1. N-substituted o-HfO2 (Pca2₁, polar) with N on 3.12% of anion sites and compensating vacancies on 1.56% of O sites, (001)-oriented film, 0% biaxial strain, Hf32O61N2 supercell: DFT (LDA) (remark: not checked against measurements) a-axis length 5.178 Å, b-axis lattice constant 4.980 Å, lattice parameter c 5.016 Å
2. Be+Hf co-substituted GaN in the zinc blende structure (cation site fractions: Be 16.7%, Hf 16.7%), fully relaxed, single Ga32Be8Hf8N48 SQS: DFT-PBEsol (remark: not checked against measurements) a-axis length 4.487 Å
3. rutile cell of 12 TiO2 formula units in which 4 Mg and 8 Sb occupy Ti sites, most stable configuration found, fully relaxed, P42/mnm symmetry, ideal rutile axes, a ≤ b: DFT-PBEsol (remark: not checked against measurements) unit-cell dimension a 4.681 Å, b-axis length 4.681 Å, c 3.105 Å, volume per f.u. 34.02 Å³
4. WPt2 (Immm): DFT-r2SCAN unit cell dimension a 2.7729 Å, cell length b 3.9561 Å, c 8.2997 Å